At the optB88-vdW level, SrAgMnAs2 (I-4m2) shows a net magnetic moment μ of 0.80 Bohr magnetons per atom.

According to r2SCAN, tetragonal TiYAl2O6 (P4/mmm) (on the lattice of LuYAl2O6) has a net magnetic moment μ of 0.10 Bohr magnetons per atom.

At the r2SCAN level, rhombohedral K2ReCl3Br3 (R3m) shows a net magnetic moment μ of 0.33 Bohr magnetons per atom.

According to LDA, tetragonal chromium mononitride (I4/mmm) (-1% biaxial strain in the (001) plane) has a net magnetic moment μ of 0.00 Bohr magnetons per atom.

According to PBE+U, tetragonal GdMn4B4 (P4_2/nmc) has a net magnetic moment μ of 0.20 Bohr magnetons per atom.

According to r²SCAN+rVV10, rhombohedral CoFe (R-3m) has a net magnetic moment μ of 2.30 Bohr magnetons per atom. As measured, CoFe (CuZn type, Pm-3m) has a saturation moment per atom of 2.35 μB (0 K, ordered state).

At the rSCAN level, hexagonal MoReTe4 (P-6m2) shows a net magnetic moment μ of 0.16 Bohr magnetons per atom.

According to PBEsol, hexagonal Mn3Sn (P6_3/mmc) (-0.5% biaxial strain in the (0001) plane) has a net magnetic moment μ of 1.25 Bohr magnetons per atom.